DFT results

VMo7Ge4Si12 in No. 123, (001) facet by r2SCAN => surface energy 1.36 J m-2
TiO2 in Pm-3m, (211) surface by r²SCAN+rVV10 => surface energy 1.26 J m-2 [lab value: TiO2 (rutile, P42/mnm): mean surface energy 2.2 J/m² (anhydrous surface)]